First-principles data

PBEsol run on As4Ni8Pd3 [Fm-3m, no. 225] finished: net moment = 0.00 μB per atom